First-principles data

PBE gives Nd2Mn12As7 in P-3 a mean atomic volume of 15.3 Å³/atom.

SevenNet-l3i5 (machine-learned potential) predicts that GdGa2AlO6 in Cm (remark: without LO-TO splitting) has an ω_max(Γ) of 766 cm^-1.

PBE predicts that Li5PS4Cl2 in Amm2 has a mean atomic volume of 18.9 Å³/atom.

SevenNet-0 (machine-learned potential) predicts that Sr2Ti2P2OF2 in I4/mmm has a mean atomic volume of 16.5 Å³/atom.